Ca6S5 (010) surface (space group C2/m), 6.0 Å thick film | PBEsol | IP: 3.45 eV
Ag2GeTe3 (space group Cmc21) | r²SCAN | calculated Eg^dir: 0.324 eV
HfSnS2Te2 (space group P3m1), neutral Te-on-S antisite (next to 3 Hf), 24-atom cell | r2SCAN+rVV10 | electronic DOS in a window of about ±0.4 eV centered on the Fermi energy: 0.197 states/eV per atom
CrRbSe2 (11-20) surface (space group R-3m), 5.7 Å thick film | r²SCAN | workfunction: 3.54 eV
SnNiNb (110) surface (space group F-43m), 10.5 Å thick film | LDA | calculated band gap: 0.00 eV
TaHfSi (space group Ima2) | PBEsol | cell volume per atom: 16.9 Å³ per atom
BiSrNO5 (space group P1), Sb-on-Bi substitution (Sb_{Bi}), 1 out of 4 | r²SCAN | calculated widest DOS gap near the Fermi level EF: 2.144 eV | calculated energy separation between the highest filled and lowest empty states: 2.144 eV
Bi2Sb2Se3Te3 (space group P2/m) | HSE06+D3 | calculated band gap: 0.33 eV
Rh2BaGeP (100) surface (space group I4mm), 4.0 Å thick film | HSE12s+SOC | workfunction: 4.13 eV
V6IrGe (space group Pm-3), Al substituting for Ge, 1 in 4 | PET-OMAD-S (machine-learned potential) | substitution energy: 0.82 eV
zinc-blende SnC, neutral C monovacancy (V_{C}), supercell size: 32 atoms | r²SCAN (remark: doubtful: the moment doesn't fit the electron count, so bands are partly filled on this k-mesh) | net spin magnetic moment per cell: 0.666 Bohr magnetons | largest on-site spin moment: 0.053 Bohr magnetons
Al2CaSe4, (100)-oriented slab, ca. 7 Å thick, in the ordered crystal's own setting | r²SCAN | calculated band gap: 3.58 eV
Ti2ZrHfAs2 (space group Cmcm) | HSE06 | formation energy from the elements: -1.08 eV/atom
CoSrNa2O4 (space group I-4) | PET-OMat-S+D3(BJ) (machine-learned potential) | cell volume per atom: 13.2 Å³ per atom
Y3Si2 (space group P4/mbm), neutral Y monovacancy (V_{Y}) (6-fold site), 30-atom supercell, Y-rich conditions | PBEsol | E_form: 3.15 eV
Ti6C2N (001) surface (space group P4_2/mnm), 9.2 Å thick film | HSE12s | calculated band gap: 0.00 eV